First-principles data

With r2SCAN with HSE06 band edges, we obtain for a Na interstitial in ordered Hf0.5Zr0.5O2 (P2_1) (chemically ordered alloy, growth conditions giving the lowest formation energy, Δμ(Na) = -0.13 eV with respect to elemental Na) (remark: a lower state may be missing; not checked against measurements) an energy of formation for net charge +1 with the electron chemical potential at the VBM of -0.70 eV and a formation energy ΔE_f with the Fermi level at the center of the bandgap of 2.15 eV.
With r2SCAN with HSE06 band edges, we obtain for interstitial Ti in ZrO2 (P42/nmc) (in the growth that favours it most, with chemical potentials relative to the elements of -0.32 eV for Ti) (remark: a lower state may be missing; not checked against measurements) an energy of formation for net charge +3 with the electron chemical potential at the VBM of -9.23 eV, an energy of formation for net charge +2 with the electron chemical potential at the VBM of -5.92 eV, an energy of formation for net charge +1 with the electron chemical potential at the VBM of -1.88 eV and an energy of formation for net charge 0 with the electron chemical potential at the VBM of 2.34 eV.
Calculations on Al at the Ba position in tetragonal perovskite barium titanate (under the most favourable growth conditions for the dopant, Δμ_Al = -1.6 eV and Δμ_Ba = -2.29 eV relative to the elemental phases) with r2SCAN with HSE06 band edges + a hydrogenic model with r2SCAN's band mass (remark: the perfect host is probably unstable at 0 K; not checked against measurements) yield an energy of formation for net charge 0 with the electron chemical potential at the VBM of 2.47 eV.
With r2SCAN with HSE06 band edges, we obtain for an O interstitial in ordered Ga0.125Al0.875N (Cm) (chemically ordered alloy, growth conditions giving the lowest formation energy, Δμ(O) = -4.03 eV with respect to elemental O) (remark: a lower state may be missing; not checked against measurements) an energy of formation for net charge +2 with the electron chemical potential at the VBM of 4.67 eV, an energy of formation for net charge +1 with the electron chemical potential at the VBM of 4.22 eV, an energy of formation for net charge 0 with the electron chemical potential at the VBM of 5.35 eV, an energy of formation for net charge -1 with the electron chemical potential at the VBM of 9.26 eV, an energy of formation for net charge -2 with the electron chemical potential at the VBM of 11.80 eV and a formation energy ΔE_f with the Fermi level at the center of the bandgap of 5.35 eV.